Simulation summary

Ge(100)-(2×1), with one H on each dimer atom, reaction Ge-H* + Si2H6 → Ge-SiH3* + SiH4, 1.28 nm² cell; r2SCAN+rVV10 (remark: other bonds change too); H-Si distance at the transition state (a bond that the reaction forms): 1.60 Å; Si-Ge distance at the transition state (a bond that the reaction forms): 3.65 Å; Ge-H distance at the transition state (a bond that the reaction breaks): 2.18 Å; Si-Si distance at the transition state (a bond that the reaction breaks): 2.83 Å; lower bound on the transition state's imaginary frequency: 618 cm-1